First-principles data

When CeB6 (space group No. 221) (+1% strain applied along the [111] axis) is calculated with SevenNet-l3i5 (machine-learned potential), the lowest zone-center optical phonon frequency (negative if imaginary) is 137.6 cm-1.

When YAu3 (space group No. 221) is calculated with PBEsol, the lowest zone-center optical phonon frequency (negative if imaginary) is 61.19 cm-1.

We ran PBEsol on YTaO4 (space group Pmn21) and found that its lowest zone-center optical phonon frequency (negative if imaginary) is 18.91 cm-1.

When TlGa3AlAs5 (space group R3m) is calculated with PET-MAD-S 1.6+D3(BJ) (machine-learned potential), the lowest zone-center optical phonon frequency (negative if imaginary) is 29.48 cm-1.

When Y2InN3 (space group No. 164) is calculated with LDA, the lowest zone-center optical phonon frequency (negative if imaginary) is 98.22 cm-1.

We ran PBE+D3 on ordered InP0.5As0.5 (space group No. 156) and found that its lowest zone-center optical phonon frequency (negative if imaginary) is 36.59 cm-1.

We ran PBE on NiSi2 (space group No. 225) (at a pressure of 8 GPa) and found that its lowest zone-center optical phonon frequency (negative if imaginary) is 328.2 cm-1.

We ran PBE+D3(BJ) on ordered WS1.5Se0.5 (space group No. 164) (under biaxial strain of +2.4% in the (0001) plane) and found that its lowest zone-center optical phonon frequency (negative if imaginary) is 18.02 cm-1.

When wurtzite InAs (space group No. 186) (under biaxial strain of -1% in the (0001) plane) is calculated with PET-OMat-S+D3(BJ) (machine-learned potential), the lowest zone-center optical phonon frequency (negative if imaginary) is 35.40 cm-1.

When KEuPd5Cu5 (space group No. 35) is calculated with PET-OMat-S (machine-learned potential), the lowest zone-center optical phonon frequency (negative if imaginary) is 43.11 cm-1.

When ZrPtSe4 (space group No. 10) (strained +1.12% in shear between [001] and [010]) is calculated with SevenNet-0+D3(BJ) (machine-learned potential), the lowest zone-center optical phonon frequency (negative if imaginary) is -27.67 cm-1.

We ran r2SCAN+D3(BJ) on Sn2GeSe6 (space group No. 162) (under biaxial strain of +2.4% in the (0001) plane) and found that its lowest zone-center optical phonon frequency (negative if imaginary) is 59.57 cm-1.